Simulation summary

FeO6Si2Zn (No. 15), at 600 K by r2SCAN+U => phonon frequency below which 50% of the heat is carried 73 cm⁻¹, phonon frequency below which 90% of the heat is carried 517 cm⁻¹
O6Ru2Sr (No. 162), at 300 K by r2SCAN meta-GGA => phonon frequency below which 50% of the heat is carried 74 cm⁻¹, phonon frequency below which 90% of the heat is carried 216 cm⁻¹
BaNd2NiO5 (No. 71), at 300 K by r2SCAN+U => phonon frequency below which 50% of the heat is carried 71 cm⁻¹, phonon frequency below which 90% of the heat is carried 293 cm⁻¹
BaSr3Ge2 (Pmc21), at 300 K by r2SCAN meta-GGA => phonon frequency below which 50% of the heat is carried 33 cm⁻¹, phonon frequency below which 90% of the heat is carried 108 cm⁻¹
BaBrSb (No. 11), at 300 K by r2SCAN+rVV10 => phonon frequency below which 50% of the heat is carried 55 cm⁻¹, phonon frequency below which 90% of the heat is carried 99 cm⁻¹
Li2MgGeO4 (Pmn21), at 600 K by r2SCAN meta-GGA => phonon frequency below which 50% of the heat is carried 95 cm⁻¹, phonon frequency below which 90% of the heat is carried 278 cm⁻¹
MgCr2O4 (Cmcm), at 600 K by r2SCAN+U => phonon frequency below which 50% of the heat is carried 113 cm⁻¹, phonon frequency below which 90% of the heat is carried 329 cm⁻¹
AlCOSc (No. 166), at 300 K by r2SCAN meta-GGA => phonon frequency below which 50% of the heat is carried 96 cm⁻¹, phonon frequency below which 90% of the heat is carried 295 cm⁻¹
Ca4F2O3 (No. 12), at 600 K by r2SCAN meta-GGA => phonon frequency below which 50% of the heat is carried 92 cm⁻¹, phonon frequency below which 90% of the heat is carried 228 cm⁻¹
BLaN2 (No. 2), at 600 K by r2SCAN meta-GGA => phonon frequency below which 50% of the heat is carried 56 cm⁻¹, phonon frequency below which 90% of the heat is carried 227 cm⁻¹
FeSnF6 (P-1), at 300 K by r2SCAN+U => phonon frequency below which 50% of the heat is carried 58 cm⁻¹, phonon frequency below which 90% of the heat is carried 210 cm⁻¹
ZnIn2Te4 (I-4), at 300 K by r2SCAN+rVV10 => phonon frequency below which 50% of the heat is carried 29 cm⁻¹, phonon frequency below which 90% of the heat is carried 55 cm⁻¹